First-principles data

Compound & Space group & System & Theory & Remark & Segregation energy to the dislocation with E$_F$ at VBM + 0.44 eV, sign chosen so that positive means attraction [eV] & Segregation energy to the dislocation with E$_F$ at VBM + 1.85 eV, sign chosen so that positive means attraction [eV] \\
\hline
silicon carbide (SiC) & P6$_3$mc, No. 186 & Cl_C at a 30° C-core Shockley partial on the (0001) basal plane, 4H polytype, Burgers vector 1/3⟨1-100⟩, line along ⟨11-20⟩, glide plane (0001), core structure: glide set, with its core atoms paired along the line, one defect per 12.3 Å of line & DFT-r2SCAN & this method missed its lab check in Si & 2.40 & 4.53 \\